DFT results

Pd2GeSi in Pmc21, orthorhombic was studied in PET-OMAD-S (machine-learned potential), where its cell volume per atom equals 15.2 Å³ per atom.
D022 NbAl3 was studied in GGA-PBE, where its cell volume per atom equals 16.0 Å³ per atom.